Calculated properties

Formula, Case, Method, Result
gaseous GaMe(OiPr), name: isopropoxo(methyl)gallium, ωB97M-V//ωB97X-D3(BJ), Ga 4s component of the MO emptied upon vertical ionization 30 %; Ga 4p component of the MO emptied upon vertical ionization 27 %; C 2p component of the MO emptied upon vertical ionization 17 %; O 2p component of the MO emptied upon vertical ionization 13 %; portion of the vertically ionised orbital falling outside the shells occupied in the free atoms 7 %; RMS radius of the orbital vacated by vertical ionization 1.9 Å
gaseous Ga(OEt)2, name: diethoxogallium, ωB97M-V//ωB97X-D3(BJ), Ga 4s component of the MO emptied upon vertical ionization 37 %; O 2p component of the MO emptied upon vertical ionization 33 %; Ga 4p component of the MO emptied upon vertical ionization 17 %; portion of the vertically ionised orbital falling outside the shells occupied in the free atoms 6 %; RMS radius of the orbital vacated by vertical ionization 1.9 Å
gaseous GaF(NH2), name: amidofluorogallium, ωB97M-V//ωB97X-D3(BJ), Ga 4s component of the MO emptied upon vertical ionization 43 %; Ga 4p component of the MO emptied upon vertical ionization 21 %; N 2p component of the MO emptied upon vertical ionization 14 %; F 2p component of the MO emptied upon vertical ionization 10 %; portion of the vertically ionised orbital falling outside the shells occupied in the free atoms 7 %; RMS radius of the orbital vacated by vertical ionization 1.7 Å